Calculated properties

LAK ΔSCF on r²SCAN geometries gives an O atom (neighbours Ga at 1.83 Å (which has 4 O), Ga at 1.90 Å (4 O), Zn at 1.98 Å (4 O); 3.75 Å from the defect) at an O vacancy (charge 0; the missing O was bonded to 2 Ga and 2 Zn; nearest metals Ga at 1.2 Å, Ga at 1.6 Å, Zn at 2.4 Å, Zn at 2.4 Å and Zn at 3.4 Å) in amorphous Ga-Zn mixed oxide with a molar Ga-to-Zn ratio of 1:1 (remark: not checked against measurements; a learned potential made the glass) a XPS chemical shift ΔEb of the O 1s level relative to its mean in the defect-free film of -0.28 eV.

HSE06 ΔSCF on r²SCAN geometries predicts that Ge_{Al}-La_{Al} in sapphire (alumina) (charge +1, atom: O with 3 Al at 1.88 to 2.00 Å and 1 Ge at 1.89 Å, 1.9 Å from the defect) (remark: such values missed their lab check) has an O 1s core-level shift relative to the perfect crystal of 0.62 eV.

LAK ΔSCF on r²SCAN geometries gives an O atom (neighbours Ga at 1.85 Å (which has 4 O), Zn at 2.07 Å (5 O), In at 2.09 Å (5 O); 2.43 Å from the defect) at an O vacancy (charge +2; the missing O was bonded to 1 In and 2 Ga; nearest metals Ga at 2.4 Å, In at 2.5 Å, Ga at 2.5 Å, Zn at 2.9 Å and Zn at 3.3 Å) in a-InGaZnO (In:Ga:Zn = 1:3:2) (remark: not checked against measurements; a learned potential made the glass; without the cell's charged background, about 0.2 eV higher per unit of positive charge) a XPS chemical shift ΔEb of the O 1s level relative to its mean in the defect-free film of -0.04 eV.

HSE06 ΔSCF on r²SCAN geometries gives an O atom (neighbours Ga at 1.85 Å (which has 5 O), Ga at 1.86 Å (3 O), Ga at 1.88 Å (5 O); 2.91 Å from the defect) at interstitial H (charge -1; as H on metal; nearest metals Ga at 1.5 Å, Ga at 2.2 Å, Ga at 2.6 Å, Ga at 3.2 Å and Ga at 3.3 Å) in amorphous In-Ga mixed oxide with a molar In-to-Ga ratio of 1:5 (remark: not checked against measurements; a learned potential made the glass; usually not the lowest form at this charge; without the cell's charged background, about 0.2 eV higher per unit of positive charge) a XPS chemical shift ΔEb of the O 1s level relative to its mean in the defect-free film of 0.08 eV.

HSE06 ΔSCF on r²SCAN+rVV10 geometries gives an O atom (in CO; bonded to C) of reacted CO (turned into C2H3O (with CH3 from the slab, on Si)) on a-SiO2 capped with 2.1 trimethylsiloxy and 2.1 OH groups per nm² (coverage = 0.69/nm2) (remark: not checked against measurements; one small patch, and a learned potential made the glass; the surface is metastable, as it has a lower form; other products may be lower) an O 1s binding energy shift relative to O bonded to C in gas-phase CO of -6.04 eV.

PBEsol ΔSCF on HSE06 geometries gives an O atom (bonded to 2 Si at 1.61 to 1.67 Å with an angle of 131°; 3.1 Å from the defect's centre; 1.5 Å into the amorphous SiO2 from the interface) at a Si dangling bond (backed by two Si and one Ge, a centre of the Pb family) (charge -1; 0.7 Å into the Si0.75Ge0.25 from the interface) in a stack of SiO2/strained-Si0.75Ge0.25(001) (in-plane lattice constant of Si) (remark: atoms' shifts narrowly missed their lab check; one small model of the interface; the alloy is an ordered stand-in) an O 1s core-electron binding energy shift (ΔCEBE), zeroed at the interior average of the amorphous SiO2 film without the defect of -1.42 eV, an initial-state O 1s CLS vs. the mean line of the defect-free a-SiO2 interior of -0.53 eV and a screening contribution to the O 1s binding-energy shift with respect to the average inside the a-SiO2 without the defect of -0.89 eV.

PBEsol ΔSCF on HSE06 geometries gives an O atom (bonded to 2 Ga at 1.82 Å and 1 Zn at 1.92 Å; 3.0 Å from the defect's centre; 2.5 Å into the amorphous InGaZnO4 from the interface) at an O vacancy with added S (charge 0; 2.6 Å into the amorphous InGaZnO4 from the interface) in a stack of amorphous Al2O3/amorphous InGaZnO4 heterostructure (remark: atoms' shifts narrowly missed their lab check; one small model of the interface) a change in the same atom's O 1s binding energy on introducing the defect of -0.09 eV, an O 1s initial-state shift referenced to the same atom without the defect of -0.07 eV and a final-state contribution to the O 1s core-level shift relative to the same atom without the defect of -0.02 eV.

HSE06 ΔSCF predicts that an O atom (bonded to 4 Hf at 2.08 to 2.27 Å; 2.6 Å from the defect's centre; 2.5 Å into the monoclinic HfO2 from the interface) at an O vacancy (charge +2; 3.4 Å into the monoclinic HfO2 from the interface) in a stack of monoclinic HfO2(001) on amorphous SiO2 (remark: atoms' shifts narrowly missed their lab check; one small model of the interface; atoms move off their sites; the defect has rebonded away from its first site) has a change in the same atom's O 1s binding energy on introducing the defect of 0.56 eV.